{"formula": "ScZr4N4", "sg": "I4/m", "xc": "MS-B86bl", "density of electronic states g(E) within roughly 0.4 eV on either side of the Fermi level [states/eV per atom]": 0.356}
{"formula": "tetragonal CuPt14Ta", "sg": "#123", "xc": "PET-OMat-S (machine-learned potential)", "arithmetic mean of the Voigt and Reuss shear moduli [GPa]": 69.37, "polycrystalline Young's modulus (Hill) [GPa]": 189.8, "elastic constant C11 [GPa]": 346.4, "elastic constant C12 [GPa]": 160.3, "elastic constant C13 [GPa]": 209.0, "elastic constant C33 [GPa]": 304.6}
{"formula": "tetragonal CMgScY2", "sg": "#123", "case": "neutral missing C atom, 30-atom cell", "xc": "r2SCAN+D3(BJ)", "density of electronic states g(E) within roughly 0.4 eV on either side of the Fermi level [states/eV per atom]": 0.797}
{"formula": "cubic CaIrP (001) surface", "sg": "#198", "case": "12.3 Å film", "xc": "HSE", "work function [eV]": 3.90}
{"formula": "trigonal Al6Cu3Sr2", "sg": "#157", "case": "neutral N in an interstitial position, 33-atom cell, from the pure elements", "xc": "HSE", "remark": "doubtful: it includes the strain energy of another functional's geometry", "defect formation enthalpy ΔHf [eV]": -0.95}
{"formula": "rhombohedral H2HfTe (11-20) surface", "sg": "#160", "case": "5.3 Å film", "xc": "LAK", "IP [eV]": 5.08}
{"formula": "tetragonal Hg2Te3Zn (100) surface", "sg": "#119", "case": "6.7 Å film", "xc": "HSE", "IP [eV]": 5.38}
{"formula": "tetragonal AgBiSr (001) surface", "sg": "#129", "case": "7.5 Å film", "xc": "HSE", "electron affinity χ [eV]": 2.27}
{"formula": "L12 NbRu3", "sg": "#221", "case": "Lu atom occupying a Nb lattice site, 1 in 8", "xc": "AM05", "remark": "doubtful: it includes the strain energy of another functional's geometry", "substitution energy [eV]": 1.02}
{"formula": "tetragonal AsBaFMg", "sg": "#129", "case": "Ge atom occupying an As lattice site, 1 in 8", "xc": "r²SCAN", "substitution energy [eV]": 2.43}
{"formula": "tetragonal CoInLa5", "sg": "#123", "xc": "GGA-PBEsol", "density of electronic states g(E) within roughly 0.4 eV on either side of the Fermi level [states/eV per atom]": 1.164}
{"formula": "monoclinic Au2La3Si4 (110) surface", "sg": "#12", "case": "7.9 Å film", "xc": "HSE12", "density of electronic states g(E) within roughly 0.2 eV on either side of the Fermi level [states/eV per atom]": 0.198}
{"formula": "tetragonal Al8Au (001) surface", "sg": "#139", "case": "6.0 Å film", "xc": "HSE03", "work function [eV]": 4.59}
{"formula": "orthorhombic HfOP3Zr3", "sg": "#71", "xc": "GAM", "remark": "doubtful: it includes the strain energy of another functional's geometry", "mixing energy relative to Zr4P3O and Hf4P3O in the Cmmm structure [meV per atom]": -3.044}
{"formula": "rhombohedral F6GaIn (11-20) surface", "sg": "#148", "case": "10.3 Å film", "xc": "HSE", "theoretical bandgap [eV]": 5.56}
{"formula": "SrNiGe2", "sg": "R-3m", "case": "(11-20) surface, 4.0 Å film", "xc": "r²SCAN", "density of electronic states g(E) within roughly 0.2 eV on either side of the Fermi level [states/eV per atom]": 0.721}
{"formula": "Ta4Pt4Si3Ge", "sg": "Cm", "xc": "MACE-MPA-0 (machine-learned potential)", "E_form [eV atom⁻¹]": -0.46}
{"formula": "SrCoAsO6", "sg": "P312", "case": "(11-20) surface, 4.9 Å film", "xc": "HSE", "theoretical bandgap [eV]": 2.62}
{"formula": "orthorhombic As3CoMn3Ru2 (010) surface", "sg": "#38", "case": "16.5 Å film", "xc": "r²SCAN", "density of electronic states g(E) within roughly 0.2 eV on either side of the Fermi level [states/eV per atom]": 0.408, "spin polarization around the Fermi energy [%]": -1.15, "maximum spin magnetic moment on a single atom [μ_B]": 4.097}
{"formula": "trigonal AsGaInSb (11-20) surface", "sg": "#156", "case": "6.5 Å film", "xc": "GGA-PBEsol", "average nearest-neighbor distance [Å]": 2.536, "distance between the top and bottom atomic planes of the slab [Å]": 4.837, "min. internuclear distance [Å]": 2.411}
{"formula": "monoclinic Cu9In2Mg", "sg": "#12", "case": "neutral B in an interstitial position, 36-atom cell, from the pure elements", "xc": "r²SCAN", "defect formation enthalpy ΔHf [eV]": 1.43}
{"formula": "orthorhombic As4Au3Ba2Cu", "sg": "#21", "case": "Sb atom occupying an As lattice site (site 3 of 3), 1 in 12", "xc": "r2SCAN-L", "density of electronic states g(E) within roughly 0.4 eV on either side of the Fermi level [states/eV per atom]": 0.362}
{"formula": "YHf5N6", "sg": "C2/m", "xc": "r²SCAN", "density of electronic states g(E) within roughly 0.4 eV on either side of the Fermi level [states/eV per atom]": 0.266}
{"formula": "trigonal AlAsGaSb", "sg": "#156", "xc": "PBE0", "theoretical energy gap between occupied and unoccupied states [eV]": 1.174}
{"formula": "tetragonal Pd12SbSc3", "sg": "#123", "case": "neutral missing Pd atom (site 5 of 5), 32-atom cell", "xc": "GAM", "density of electronic states g(E) within roughly 0.4 eV on either side of the Fermi level [states/eV per atom]": 0.419}
{"formula": "orthorhombic BaCaS3Zn", "sg": "#63", "case": "Hg atom occupying a Zn lattice site, 1 in 6", "xc": "r²SCAN", "lattice parameter along the a axis [Å]": 4.103, "length of lattice vector b [Å]": 13.71, "length of lattice vector c [Å]": 10.62, "mean distance between the dopant and its 4 nearest neighbours [Å]": 2.562, "relative variation of the volume per atom [%]": 0.976}
{"formula": "rhombohedral InOSc", "sg": "#166", "xc": "r2SCAN+D3(BJ)", "E_form [eV atom⁻¹]": -2.26}
{"formula": "orthorhombic Ca2Ni4P3Zn", "sg": "#21", "case": "S atom occupying a P lattice site (5-fold site), 1 in 9", "xc": "r²SCAN", "substitution energy [eV]": -0.04}
{"formula": "rhombohedral Au3Bi2KRb2", "sg": "#166", "case": "neutral antisite Rb on the K sublattice, 32-atom cell, from the pure elements", "xc": "HSE", "remark": "doubtful: it includes the strain energy of another functional's geometry", "defect formation enthalpy ΔHf [eV]": -0.09}
{"formula": "NiB", "sg": "I41/amd", "case": "(110) surface, 4.1 Å film", "xc": "TM", "density of electronic states g(E) within roughly 0.2 eV on either side of the Fermi level [states/eV per atom]": 0.366}
{"formula": "orthorhombic Sb4Sc3Y", "sg": "#65", "xc": "r²SCAN", "lattice parameter along the a axis [Å]": 8.447, "length of lattice vector b [Å]": 11.95, "length of lattice vector c [Å]": 4.227, "density ρ [g cm⁻³]": 5.534, "average nearest-neighbor distance [Å]": 2.958, "Sb–neighbour distance averaged over the 6 closest atoms [Å]": 2.988}
{"formula": "tetragonal Al2Au2Zr", "sg": "#129", "xc": "HISS", "density of electronic states g(E) within roughly 0.2 eV on either side of the Fermi level [states/eV per atom]": 0.303}